thermal ALD of Ir on Ir(111) using sequential pulses of Ir(EtCp)(COD), NH$_3$ and H$_2$, doses: 10 Pa for 2 s then 100 Pa for 10 s then 100 Pa for 10 s, with 5 s purges, cod: 1,5-cyclooctadiene | a mean-field microkinetic model on optB88-vdW//rev-vdW-DF2 (worse than guessing on published processes) (remark: this model missed its lab check; the model has no sink for the precursor's carbon, so any that stays limits growth; no growth of Ir, with solid C favoured; that may be false, as this functional puts deposition too far uphill; not yet steady) | net Ir growth per cycle (100 °C) 0.00 atoms/nm²